Calculated properties

formula; symmetry; case; functional; remark; result
MgO (magnesium oxide); -; complex of H at an interstitial site and a Ti-on-Mg substitution, charge state +1, C_3v symmetry; RPBE at r2SCAN's lattice; -; d(H–Ti) at the defect 1.567 Å
initially clean α-Al₂O₃(1-102) surface with 0.8 O atoms per nm² each replaced by 2 F; -; reaction O(surface) + F2(g) → 2 F(surface) + 1/2 O2(g), 1.22 nm^2 surface supercell; HSE06//r2SCAN+rVV10; not checked against measurements; mean reaction energy between zero coverage and this coverage -5.15 eV
amorphous In-Ga-Zn oxide (In:Ga:Zn = 2:3:1); -; O atom (bonded to 3 In and 1 Ga at 2.00 to 2.37 Å), defect-free, quenched sample 6; r2SCAN; "such values missed their lab check; a learned potential made the glass"; "¹⁷O quadrupole coupling C_Q (eQV_zz/h) 2.51 MHz; asymmetry parameter of the nuclear quadrupole interaction 0.35"
amorphous In-Zn oxide (In:Zn = 5:1); -; mean spectrum of 8 random O atoms, defect-free, quenched sample 2, 1 eV broadening, energy scale calibrated to ZnO's measured peak; r2SCAN with half a core hole; "such values missed their lab check; a learned potential made the glass"; "O K-edge absorption onset at a cross section of 0.25 Mb 531.19 eV; center of mass of the O K-edge XAS spectrum between 528 and 548 eV 538.45 eV; O K-edge XAS peak position (1st of 2 peaks) 533.6 eV; photon energy of O K-edge absorption peak 2 of 2 537.9 eV"
(0001) surface of β-Si₃N₄ covered by 6.0 NH₂ and 6.0 NH per nm²; -; "reaction N-Si(SiCl3)Cl2* + N2H4 → N-Si(SiCl3)Cl(NHNH2)* + HCl (co-reactant's ligand exchange; following N-H* + Si2Cl6 → N-Si(SiCl3)Cl2* + HCl; the grafted Si is bonded to one NH of the surface; SiCl3 = trichlorosilyl), periodic surface cell, 1.50 nm²"; rev-vdW-DF2//r2SCAN+rVV10; "r2SCAN+rVV10 missed its lab check on barriers; a higher saddle may lie on the way"; "Ea (relative to the adsorbed state) 0.88 eV; apparent activation energy (TS relative to the separated reactants) 0.16 eV; reverse barrier height with respect to the products in their adsorbed state 0.78 eV; energetic span δE, max(Ej − Ei) with state j after state i, desorption included 1.08 eV"
hexagonal Ru (ruthenium); P6₃/mmc, No. 194; randomly distributed substitutional Nb on Ru sites, mean over directions with stationary atoms, 6.2 defects for every 100 sites of the host lattice; PBEsol + Kubo-Greenwood; -; "ρ0 16.1 uOhm cm; concentration-normalised residual resistivity of the defects 2.6 μΩ cm per % of sites"
monoclinic HfO2; P21/c; Y on Hf's site next to interstitial F, in its lowest form at each charge; HSE06; not checked against measurements; "relaxation volume in charge state -2 with the Fermi level at the valence band maximum 9.6 Å3; relaxation volume of the defect with charge -2, electron chemical potential at the CBM 9.5 Å3; ∂E^f/∂ε_biax, (001) plane, tensile ε > 0, q = -2, EF = VBM -158 meV/%; slope of defect formation energy vs. tensile strain, uniaxial stress along [100], charge -2, Fermi level at the valence band edge -80 meV/%"
ZrO₂:Ho (Pca2₁, 6.25% cation-site substitution, 1.56% of O sites vacant for charge balance); -; σ = 0, Zr₃₀Ho₂O₆₃ SQS (one configuration), homogeneous P reversal through Pbcm, O anions traversing the metal planes; r2SCAN+rVV10; 4f levels left out; "volume per cation at the transition state 33.44 Å3; calculated VBM–CBM gap (at the transition state) 3.6 eV"
amorphous In-Ga oxide (In:Ga = 1:2); -; "O atom (bonded to 1 In and 2 Ga; to 2 In and 2 Ga without the defect; 2.47 Å from the defect) at interstitial H (charge +1; as a hydroxyl; nearest metals Ga at 2.5 Å, In at 2.9 Å, In at 2.9 Å, Ga at 3.0 Å and Ga at 3.2 Å)"; LAK on r2SCAN geometries; "such values missed their lab check; a learned potential made the glass; the structure isn't a minimum in HSE06"; ¹⁷O quadrupole coupling C_Q (eQV_zz/h) 3.61 MHz
a 4-atom Ni cluster on bare TiC(100); -; unreacted with the surface; RPBE; the same calculation in r2SCAN+rVV10 missed its lab check; energy of the heaped or upright form relative to the flat-lying form 0.88 eV
α-quartz silica; -; complex of a Sn-on-Si substitution and a Ge-on-Si substitution, charge -1, spin 1/2, about C1 symmetry, nucleus: Sn with 4 O at 1.97 to 2.08 Å, part of the defect and with the most spin; HSE06; a lower, rearranged state exists; "net spin within the atom's Voronoi cell 0.411 electrons; s-projected spin magnetization within the atom's PAW sphere 0.270 electrons; site-projected net spin of p character (PAW sphere) 0.074 electrons; d-orbital spin population in the atom's PAW sphere 0.020 electrons; f component of the site's PAW-sphere spin magnetisation 0.013 electrons"
AlSb; F-43m; recoiling Al atom, bonded to 4 Sb, 144-atom cell at 0 K, kicked along [-1 0.15 0.55], 46° from pointing at a bonded neighbour, on a line that passes 1.2 Å from the Sb atom 5.0 Å ahead; r2SCAN molecular dynamics; "not checked against measurements; from the kinematics of one head-on collision with a free atom"; "kinematic threshold energy Eth of incident Xe ions for any lasting lattice damage 34.8 eV; electron beam energy threshold for any lasting displacement damage 202 keV"